Computed values

* In segregant at the Σ11 (332)[1-10] STGB in fcc Cu, ground-state solute position, one solute per 1.20 nm² of boundary: r²SCAN shortest In-Cu distance from the solute 2.60 Å, net Bader charge of the In solute 0.44 e, V<sub>Voronoi</sub> of the In solute 14.3 Å3
* amorphous HfO<sub>2</sub> surface at a coverage of 6.7 OH per nm², C atom (in C2H6ClSi; bonded to 3 H and Si; one of 2 alike) of reacted SiMe2Cl2 (split into C2H6ClSi (on O) and Cl (on Hf)), 0.84 nm⁻² coverage: PBEsol ΔSCF on r2SCAN+rVV10 geometries (remark: its lab check passed, but had no case like this; one small patch, and a learned potential made the glass; other products may be lower) BE(C 1s) relative to E<sub>vac</sub> of the surface prior to adsorption (single-line experimental calibration) 288.81 eV
* AlP in F-43m, Zn on Al's site at the Al core of the 30° Shockley partial, Burgers vector 1/6⟨112⟩, line along ⟨110⟩, glide plane (111), core structure: glide set, with its core atoms paired along the line, one defect per 15.5 Å of line: r²SCAN (remark: this method missed its lab check in Si; includes the potential of a charged line, which depends on the cell) E<sub>b</sub> to the dislocation (E<sub>b</sub> > 0 attractive), E<sub>F</sub> − E<sub>VBM</sub> = 1.04 eV 1.13 eV, E<sub>b</sub> to the dislocation (E<sub>b</sub> > 0 attractive), E<sub>F</sub> − E<sub>VBM</sub> = 1.85 eV -0.04 eV
* gas-phase dissociative ionization e⁻ + Mo(allyl)(CO)2 → Mo(allyl)(CO) + CO⁺ + 2 e⁻: CCSD(T)//ωB97X-D3(BJ) (remark: not checked against measurements; some of this molecule's thresholds have a large triples correction; a ground state's spin is unsure) 0 K thermochemical threshold energy 15.69 eV
* Al(111) (clean surface), ordered monolayer of the phosphonic acid C12H11O3P (R-PO(OH)2 → RPO3H* + ½ H2, R = biphenyl-4-yl), packing density 4.15 molecules/nm², 2 per supercell: r2SCAN+rVV10 on rev-vdW-DF2 geometries (remark: not checked against measurements; a thicker slab binds a little more weakly; a proton has passed between the heads, so the equation gives their average form) monolayer formation energy per molecule from the uncoated substrate and the vapor (negative values favorable) -3.13 eV
* amorphous GeS2, one CO molecule, at one cell's bottleneck, centred 2.85 Å from the nearest atom of the undisturbed glass, closest contact C to S 3.21 Å: r2SCAN on r2SCAN+rVV10 geometries (remark: not checked against measurements; a learned potential made the glass; the barrier is only a lower bound for its path) energy barrier for permeation from the gas phase to the highest saddle point on the most favourable path through the glass 0.95 eV, percolation barrier for diffusion through the glass, measured from the deepest site 1.05 eV
* InAl3As4 in P-43m, B on Al's site, an ordered alloy: HSE only thermodynamically stable charge state 0.00 e
* SiH<sub>2</sub>CH<sub>3</sub>(ads) → CH<sub>3</sub>(ads) + SiH<sub>2</sub>(ads) on mixed-terminated (Si/Ti) Ti<sub>5</sub>Si<sub>3</sub>(0001): rev-vdW-DF2 (remark: not checked against measurements; the program warned about an electronic state) reaction energy at infinite separation of the adsorbed species -0.19 eV